Calculated properties

Compound, Case, Method, Remark, Initial-state O 1s core-level shift (CLS) from the mean O binding energy in the defect-free film [eV], "O 1s binding energy shift in the initial-state approximation, relative to the same atom without the defect [eV]"
underdense amorphous InGaZnO₄ of density 4.75 g/cm³, "O atom (of a hydroxyl; neighbours Zn at 1.99 Å (which has 4 O), In at 2.12 Å (4 O), In at 2.54 Å (5 O); H at 0.968 Å; 0.97 Å from the defect) at an O vacancy holding two H (charge +2; as one H on metal and a hydroxyl; the missing O was bonded to 1 In and 3 Zn; nearest metals Zn at 1.9 Å, In at 1.9 Å, Zn at 2.0 Å, Zn at 3.1 Å and Zn at 3.2 Å)", DFT (r2SCAN), "not checked against measurements; a learned potential made the glass; without the cell's charged background, about 0.2 eV higher per unit of positive charge; with the core hole its sign may differ", 1.50, 1.88